First-principles data

Calculations on a +1%-strained silver (111) surface with adsorbed O atoms with the mean of r2SCAN and BEEF-vdW yield a O adsorption energy at 1/4 ML of -0.40 eV, a O adsorption energy from 1/4 to 1/2 ML of 0.54 eV, a O adsorption energy from 1/2 to 1 ML of 1.56 eV, a change in work function at 1/4 ML of 1.17 eV, a upright O vibration at 1/4 ML of 355 cm⁻¹ and an energy of swapping the top two layers under oxygen of 0.00 eV/atom.
With the mean of r2SCAN and BEEF-vdW, we obtain for oxygen on a monolayer of Ir on Pd on Cu(111) at +4.2% strain a O adsorption energy at 1/4 ML of -2.02 eV, a O adsorption energy from 1/4 to 1/2 ML of -1.30 eV, a O adsorption energy from 1/2 to 1 ML of 0.23 eV, a change in work function at 1/4 ML of 0.27 eV, a upright O vibration at 1/4 ML of 551 cm⁻¹ and an energy of swapping the top two layers under oxygen of 0.28 eV/atom.
Calculations on oxygen adsorbed on a Pt bilayer on Pd(111) with r2SCAN (VASP, free layers: 2, layers: 4) yield a O adsorption energy at 1/4 ML of -1.19 eV.
With BEEF-vdW (Quantum ESPRESSO, free layers: 3, k points: 12, layers: 6), we obtain for oxygen adsorbed on a Sc bilayer on Zr(0001) a O adsorption energy at 1/4 ML of -6.20 eV.
Calculations on oxygen on +2%-strained Re_ML/Ir(111) with HSE06 (our DFT code, free layers: 2, k points: 12, layers: 4, vacuum ang: 20) yield a O adsorption energy at 1/4 ML of -3.68 eV and a change in work function at 1/4 ML of -0.07 eV.
Calculations on oxygen on a monolayer of Re on Os on Ru(0001) at +0.6% strain with the mean of r2SCAN and BEEF-vdW yield a O adsorption energy at 1/4 ML of -3.41 eV, a O adsorption energy from 1/4 to 1/2 ML of -3.29 eV, a O adsorption energy from 1/2 to 1 ML of -2.99 eV, a change in work function at 1/4 ML of 0.01 eV, a upright O vibration at 1/4 ML of 547 cm⁻¹ and an energy of swapping the top two layers under oxygen of 0.28 eV/atom.
Calculations on oxygen on a monolayer of Co on Co on Ni(111) at -2% strain with the mean of r2SCAN and BEEF-vdW yield a O adsorption energy at 1/4 ML of -2.45 eV, a O adsorption energy from 1/4 to 1/2 ML of -1.50 eV and an energy of swapping the top two layers under oxygen of 0.00 eV/atom.
Calculations on oxygen on +1%-strained Co_ML/Ru(0001) with r2SCAN (VASP, four layers) yield a O adsorption energy at 1/4 ML of -3.23 eV and a upright O vibration at 1/4 ML of 451 cm⁻¹.
Calculations on a +2%-strained palladium (111) surface with adsorbed O atoms with BEEF-vdW (VASP, free layers: 2, k points: 12, layers: 4) yield a O adsorption energy at 1/4 ML of -1.28 eV and a upright O vibration at 1/4 ML of 403 cm⁻¹.
Calculations on O adsorbed on a Re/Rh/Re(0001) sandwich structure strained by -1% with PET-MAD (a learned potential) yield a O adsorption energy at 1/4 ML of -4.40 eV, a O adsorption energy from 1/4 to 1/2 ML of -4.39 eV, a O adsorption energy from 1/2 to 1 ML of -3.86 eV and a upright O vibration at 1/4 ML of 525 cm⁻¹.
With RPA (GPAW, free layers: 2, layers: 4), we obtain for oxygen chemisorbed on a one-atom-thick molybdenum overlayer on platinum on the (111) face of palladium a O adsorption energy at 1/4 ML of -4.15 eV and a O adsorption energy from 1/4 to 1/2 ML of -4.27 eV.
With r2SCAN (VASP, free layers: 3, k points: 12, layers: 7), we obtain for oxygen on Re(0001) at +2% strain a O adsorption energy at 1/4 ML of -3.89 eV and a O adsorption energy from 1/4 to 1/2 ML of -3.78 eV.
With the mean of r2SCAN and BEEF-vdW, we obtain for a +9%-strained copper (111) surface with adsorbed O atoms a O adsorption energy at 1/4 ML of -2.02 eV, a O adsorption energy from 1/4 to 1/2 ML of -0.97 eV, a O adsorption energy from 1/2 to 1 ML of 0.43 eV, a change in work function at 1/4 ML of 0.90 eV and an energy of swapping the top two layers under oxygen of 0.00 eV/atom.
Calculations on O_ads on (0001)-oriented Y with the mean of r2SCAN and BEEF-vdW yield a O adsorption energy at 1/4 ML of -6.35 eV, a O adsorption energy from 1/4 to 1/2 ML of -6.36 eV, a O adsorption energy from 1/2 to 1 ML of -6.43 eV, a upright O vibration at 1/4 ML of 203 cm⁻¹ and an energy of swapping the top two layers under oxygen of 0.00 eV/atom.
With r2SCAN (VASP, free layers: 2, k points: 18, layers: 4, spin orbit: False, vacuum ang: 18), we obtain for oxygen chemisorbed on a one-atom-thick technetium overlayer on rhodium on the (0001) face of rhenium a O adsorption energy at 1/4 ML of -4.10 eV and a change in work function at 1/4 ML of -0.03 eV.
Calculations on a -3%-strained molybdenum (110) surface with adsorbed O atoms with the mean of r2SCAN and BEEF-vdW yield a O adsorption energy at 1/4 ML of -4.18 eV and an energy of swapping the top two layers under oxygen of 0.00 eV/atom.
Calculations on oxygen on Co(0001) at -3.5% strain with HSE06 (our DFT code, free layers: 2, layers: 4) yield a O adsorption energy at 1/4 ML of -2.52 eV and a change in work function at 1/4 ML of 0.77 eV.
With the mean of r2SCAN and BEEF-vdW, we obtain for oxygen on a monolayer of Al on Ru on Pd(111) a O adsorption energy at 1/4 ML of -4.65 eV, a O adsorption energy from 1/4 to 1/2 ML of -4.57 eV, a O adsorption energy from 1/2 to 1 ML of -5.07 eV and an energy of swapping the top two layers under oxygen of 0.27 eV/atom.
Calculations on a +6.5%-strained iridium (111) surface with adsorbed O atoms with HSE06 (our DFT code, free layers: 2, k points: 12, layers: 4) yield a O adsorption energy at 1/4 ML of -2.69 eV and a change in work function at 1/4 ML of 0.12 eV.
With the mean of r2SCAN and BEEF-vdW, we obtain for oxygen on +1.5%-strained Mo_ML/Ru(0001) a O adsorption energy at 1/4 ML of -4.39 eV and an energy of swapping the top two layers under oxygen of 0.46 eV/atom.
With BEEF-vdW (VASP, free layers: 2, k points: 12, layers: 4), we obtain for O adsorbed on monolayer Tc on Au(111) a O adsorption energy at 1/4 ML of -4.34 eV.
Calculations on O adsorbed on a Cu/Ru/Cu(111) sandwich structure strained by +2.7% with the mean of r2SCAN and BEEF-vdW yield a O adsorption energy at 1/4 ML of -2.22 eV, a O adsorption energy from 1/4 to 1/2 ML of -0.33 eV and an energy of swapping the top two layers under oxygen of -0.56 eV/atom.
Calculations on oxygen on Ni(111) at +10.5% strain with the mean of r2SCAN and BEEF-vdW yield a O adsorption energy at 1/4 ML of -2.79 eV, a upright O vibration at 1/4 ML of 360 cm⁻¹ and an energy of swapping the top two layers under oxygen of 0.00 eV/atom.
With r2SCAN (our DFT code, four layers), we obtain for oxygen on -2%-strained Ni_ML/Cu(111) a O adsorption energy at 1/4 ML of -2.83 eV and a O adsorption energy from 1/4 to 1/2 ML of -1.74 eV.
Calculations on oxygen on a monolayer of Tc on Ir on Mo(110) at -3% strain with r2SCAN (our DFT code, free layers: 2, k points: 12, layers: 4) yield a O adsorption energy at 1/4 ML of -6.12 eV.
Calculations on O on 2 ML Ir/Pd(111) under +0.6% strain with HSE06 (VASP, free layers: 2, layers: 4) yield a O adsorption energy at 1/4 ML of -1.45 eV and a change in work function at 1/4 ML of 0.63 eV.
With BEEF-vdW (VASP, free layers: 2, k points: 12, layers: 4, spin orbit: False), we obtain for oxygen chemisorbed on a one-atom-thick platinum overlayer on silver on the (111) face of palladium a O adsorption energy at 1/4 ML of -0.90 eV and a upright O vibration at 1/4 ML of 441 cm⁻¹.
Calculations on O/Ir/Os/Ir(111) with r2SCAN (VASP, free layers: 2, k points: 12, layers: 4, spin orbit: True) yield a O adsorption energy at 1/4 ML of -1.53 eV and a upright O vibration at 1/4 ML of 511 cm⁻¹.
Calculations on a +3%-strained rhodium (111) surface with adsorbed O atoms with the mean of r2SCAN and BEEF-vdW yield a O adsorption energy at 1/4 ML of -2.06 eV, a O adsorption energy from 1/4 to 1/2 ML of -1.66 eV, a O adsorption energy from 1/2 to 1 ML of -1.13 eV, a change in work function at 1/4 ML of 0.41 eV, a upright O vibration at 1/4 ML of 409 cm⁻¹ and an energy of swapping the top two layers under oxygen of 0.00 eV/atom.
Calculations on oxygen on a monolayer of Mo on Re(0001) with HSE06 (our DFT code, free layers: 2, k points: 12, layers: 4) yield a O adsorption energy at 1/4 ML of -4.59 eV and a change in work function at 1/4 ML of -0.23 eV.
Calculations on a +2%-strained hafnium (0001) surface with adsorbed O atoms with r2SCAN (VASP, free layers: 2, k points: 12, layers: 6) yield a O adsorption energy at 1/4 ML of -6.62 eV and a change in work function at 1/4 ML of -0.36 eV.
Calculations on oxygen on +3%-strained Rh_ML/Ir(111) with HSE06 (our DFT code, free layers: 2, k points: 12, layers: 4) yield a O adsorption energy at 1/4 ML of -2.21 eV and a change in work function at 1/4 ML of 0.61 eV.